YSc6N7 (space group Immm), neutral Sc vacancy (site 2 of 3), 28-atom cell by r2SCAN meta-GGA → mean outward shift of the defect site's first shell of neighbours 0.143 Å, largest shift of a host atom 0.155 Å
Mo2Ir3Rh3 (space group P-6m2), neutral molybdenum monovacancy (site 2 of 2), 24-atom cell by BEEF-vdW → density of states within about 0.4 eV of the Fermi level 0.745 states/eV per atom